- HgCdTe2 [P-4m2], under 3 GPa: PBEsol (remark: without LO-TO splitting) highest optical phonon frequency at Γ 167 1/cm
- hexagonal WC [P-6m2], -3% biaxial strain in the (0001) plane: PET-OMat-S (machine-learned potential) (remark: without LO-TO splitting) highest optical phonon frequency at Γ 643 1/cm